Calculated properties

The etch step (*Si)GeH2F + H(g) → *Si• + GeH3F(g) (H• breaking the last Ge-Si back bond, from the Ge side) on H/Si(111) at a coverage of one H on every top-layer Si atom (simulation box with 1.15 nm² in-plane area) was studied in HSE06-D3(BJ)//r2SCAN+rVV10 with a CCSD(T) cluster correction (remark: this method missed its lab check on barriers; no saddle was found; semilocal DFT tends to lower or remove radicals' barriers), where its ΔE<sub>overall</sub> (maximum of later-state minus earlier-state energy, incl. desorption) equals 0.25 eV.
The reaction O-SiH2(NEt2)* + OH → O-SiH(NEt2)* + H2O (hydrogen abstraction by a radical; following O-H* + SiH2(NEt2)2 → O-SiH2(NEt2)* + HNEt2; the grafted Si is bonded to one O of the surface) on α-cristobalite SiO2(101) with 4.9 single silanols per nm² (1.63 nm² cell) was studied in RPBE//r2SCAN+rVV10 (remark: not checked against measurements; no saddle was found), where its effective activation barrier E<sub>eff</sub> (maximum height of any state above any preceding state, desorption included) equals 0.18 eV.